* Y2ScInN4 (No. 166): DFT (LDA) low-frequency dielectric constant 51